Calculations on the band of the rock of CH3 bonded to Si (mixed with the antisymmetric Si-C stretch of CH3 bonded to Si; the 2nd highest in wavenumber of 3 such; 2 modes per cell) at the reacting site before the step O-SiMe3* + ZnEt2 → O-ZnEt* + SiMe3Et (earlier: SiMe3(NMe2) binds at O-H and loses NMe2 as HNMe2) on α-cristobalite SiO2(101) with 4.9 single silanols per nm² (1.6 nm² cell) with r²SCAN+rVV10 (remark: not checked against measurements) yield an IR intensity per cell with the field normal to the surface of 0.0 km/mol.